Calculated properties

DFT-PBEsol run on Ta2IrAl3 (P63/mmc) finished: heat of formation = -0.57 eV atom⁻¹
DFT-HSE06 run on ZrMnPt2 (I-4m2) (remark: doubtful: it includes the strain energy of another functional's geometry) finished: heat of formation = -0.97 eV atom⁻¹
rVV10 run on BiSb3Se4Te2 (Cm), sheet, 1 layer finished: heat of formation = -0.13 eV atom⁻¹
DFT-r2SCAN run on In4GaNAs4 (I-4) finished: heat of formation = -0.30 eV atom⁻¹
PET-MAD-S 1.6 (machine-learned potential) run on Sr3Au2In7 (C2/m) finished: heat of formation = -0.52 eV atom⁻¹
r2SCAN+rVV10 run on PtHg (P4/mmm) finished: heat of formation = -0.04 eV atom⁻¹
RPA@r2SCAN run on AlNb2W5 (Pm) finished: heat of formation = 0.02 eV atom⁻¹
rVV10 run on PoBiBr (P3m1), ultrathin sheet, 1L finished: heat of formation = -0.43 eV atom⁻¹
DFT-r2SCAN run on VMoNi12In2 (I4/mmm) finished: heat of formation = -0.11 eV atom⁻¹
MS1 run on Nb2RhAl3 (P63/mmc) finished: heat of formation = -0.66 eV atom⁻¹
DFT-PBEsol run on Zr6AlN (R-3) finished: heat of formation = -0.59 eV atom⁻¹
DFT-PBEsol run on Nb3VO8 (Pm) (remark: doubtful) finished: heat of formation = -2.48 eV atom⁻¹
DFT-r2SCAN run on Mg2MnCl6 (C2/m), ultrathin sheet, 1L (remark: doubtful: it includes the strain energy of another functional's geometry) finished: heat of formation = -1.98 eV atom⁻¹
DFT-HSE06 run on CaF2 (Pnma) finished: heat of formation = -4.04 eV atom⁻¹ [measured: CaF2 (Fm-3m): formation enthalpy -1215 kJ/mol (298.15 K)]
optB88-vdW run on TaRhCu2Ni2 (Imm2) finished: heat of formation = -0.19 eV atom⁻¹
DFT-r2SCAN run on Sn2SiTe3S (Cm) finished: heat of formation = -0.22 eV atom⁻¹